Computed values

Crystal	Case	Theory	Remark	Principal ⁵¹V hyperfine value (smallest in size) [MHz]	Principal ⁵¹V hyperfine value (middle in size) [MHz]	Principal ⁵¹V hyperfine value (largest in size) [MHz]	Core-polarization part of the isotropic ⁵¹V hyperfine coupling [MHz]
GaAs (gallium arsenide)	substitutional vanadium on the Ga site, charge 0, spin 1, about Td symmetry, nucleus: V with 4 As at 2.47 Å, part of the defect and with the most spin	HSE06	transition-metal guests' couplings missed their lab check; the orbital term is left out, and may be large	-53.6	-53.6	-53.6	-264